Computed values

compound & symmetry & case & functional & remark & result \\
\hline
an antiparallel bilayer of PtSe2 sliding from AbC AcB to AbC BaC stacking & - & at -4% biaxial strain, sites lettered from the bottom, anions in capitals & r2SCAN+rVV10 & this method missed its lab check & shear DW width (FK model) 3.43 nm \\
Zn,O-codoped wurtzite GaN with 4.17% of the cation sites occupied by Zn and 4.17% of the anion sites by O & - & stress-free, one quasi-random Ga46Zn2N46O2 cell, lowest unconstrained path found for polarization reversal in 48 formula units & DFT (r2SCAN) & not checked against measurements & polarisation switching barrier 111.5 meV per formula unit \\
reaction of liquid water with Si(GeH3)(OH)2-H (a cluster model of SiGe) that breaks the Si-H bond & - & 3 further explicit waters, in pure water, an alternative to the lowest path found, associative path & ωB97M-V/SMD//B3LYP-D4 & this method missed its lab check & Δ‡G at 25 °C (greatest increase from the reactants or any preceding local minimum) 102.2 kJ mol⁻¹ \\
CH2CCH2 on the Si-terminated (111) surface of NiSi2 & - & - & rev-vdW-DF2 & - & ZPE change on adsorption 0.09 eV; net Bader charge of the adsorbate -1.77 e; work-function difference between the surface with and without the adsorbate, one adsorbate per 1.15 nm² -0.32 eV; highest harmonic wavenumber of the adsorbate 2989 cm-1 \\
the aqueous cleavage of the Ga-O bond of [Ga(OH)3-OSi(OH)3]⁻ (a cluster model of a silicate of Ga) by H3PO4 & - & 3 further explicit waters, etchant at 1 mol/L, a path on which the metal first binds the new group & LC-ωPBE-D3(BJ)/SMD//B3LYP-D4 & this method missed its lab check; no saddle was found, so a constrained structure stands in for it; includes the metal's uptake of water; the metal may hold too few waters; forms with a further bridge, which can be much lower, were left out & ΔG(separated reactants → Ga-O cleavage TS3) at 25 °C -8.5 kJ mol⁻¹ \\
Si2Cl6* → SiCl2SiCl3* + Cl* on the Si-terminated CoSi2(111) surface & - & - & optB88-vdW//rev-vdW-DF2 & the same calculation in rev-vdW-DF2 missed its lab check & activation energy from the adsorbed reactant 0.93 eV; apparent activation barrier, referenced to the gas-phase reactant 0.28 eV \\
antiferrodistortive STO & - & Ti monovacancy (V_Ti), charge -3, spin 1/2, about C1 symmetry, nucleus: O with 2 Ti at 1.90 to 2.06 Å and 3 Sr at 2.68 to 2.83 Å, 5.12 Å from the atom with the most spin & r2SCAN on HSE06 geometries & this charge is never the stable one; some of the distortion may be the host's own; in a test radical the isotropic part was over 25% off the all-electron value & isotropic hyperfine parameter a for ¹⁷O -5.16 MHz; A_dip(¹⁷O) (A∥ = A_iso + 2A_dip) -4.41 MHz \\
α-quartz silica & P3_221, no. 154 & interstitial S (S_i) diffusion, path: the lowest for long-range travel along one line, charge -2 & DFT (PBEsol) & not checked against measurements & activation energy for migration 0.52 eV \\
amorphous In-Ga-Zn oxide (In:Ga:Zn = 1:3:2) & - & O atom (neighbours Zn at 1.94 Å (which has 4 O), In at 2.05 Å (6 O), Zn at 2.07 Å (6 O), Zn at 2.14 Å (5 O)), defect-free, quenched sample 2, 1 eV broadening, energy scale calibrated to ZnO's measured peak & r2SCAN with half a core hole & such values missed their lab check; a learned potential made the glass & oxygen K-edge photoabsorption onset (defined by σ reaching 0.25 Mb) 531.78 eV; O K-edge XAS centroid (528–548 eV) 538.74 eV; 1st peak energy in O K-XANES (of 3 peaks) 535.2 eV; O K-edge absorption peak energy (2nd of 3 peaks) 539.6 eV; photon energy at the 3rd of 3 O K-edge absorption maxima 545.7 eV \\
hydroxylated monoclinic HfO2 (001) facet with 7.6 μ-OH groups per nm² & - & N atom (in C6H18N3Sn; bonded to 2 C and Sn; one of 2 alike) of the adsorbed product of the step O-H* + Sn(NMe2)4 → O-Sn(NMe2)3* + HNMe2, coverage 0.95 per nm² & r2SCAN+rVV10 & the product may have lower forms & shortest N-C bond distance 1.44 Å; longest N–C bond length 1.45 Å; N-Sn bond distance 2.07 Å; z coordinate relative to the highest non-hydrogen atom of the slab without adsorbate 2.3 Å \\
polar orthorhombic (Pca21) HfO2 with Ca on 6.25% of the cation sites and compensating vacancies on 3.12% of the O sites & - & stress-free, one quasi-random Hf30Ca2O62 cell, single domain, axis 1 the long one and 3 along the polarization as counted from fluorite & hybrid DFT (HSE06) & not checked against measurements & elastic constant C44 89 GPa; elastic constant C55 75 GPa; elastic constant C66 110 GPa \\
unimolecular gas-phase decomposition of HfF(OH)2 to HfF(OH) + OH & - & - & PBE0-D3(BJ)//ωB97X-D3(BJ) & not checked against measurements & energy required to break the bond at T = 0 K 5.47 eV \\